Simulation summary

r2SCAN+rVV10 gives orthorhombic ScGaSb$_{2}$ [Pmm2, No. 25] an E$_{f}$ of -0.45 eV/atom.

DFT-r2SCAN gives orthorhombic La$_{2}$Fe$_{4}$AlSi$_{3}$ [Amm2, No. 38] (no spin) an E$_{f}$ of -0.28 eV/atom.

DFT-r2SCAN predicts that AuAlSi2 [Pm] has an E$_{f}$ of -0.16 eV/atom.

DFT-r2SCAN gives monoclinic Ta$_{7}$B$_{2}$ [C2/m, No. 12] an E$_{f}$ of -0.27 eV/atom.

DFT-r2SCAN gives CaLa3Mg5 [P-3m1] an E$_{f}$ of -0.12 eV/atom.

DFT-r2SCAN predicts that orthorhombic Sr$_{3}$YScAs$_{4}$ [Pnma, No. 62] has an E$_{f}$ of -1.45 eV/atom.

DFT-r2SCAN gives W5Si3-type Cr$_{5}$Si$_{3}$ (no spin) an E$_{f}$ of -0.13 eV/atom. In the lab, Cr5Si3 (I4/mcm) shows a formation enthalpy of -270 kJ/mol.

DFT-r2SCAN gives GeV2S4 [Fd-3m] an E$_{f}$ of -0.93 eV/atom.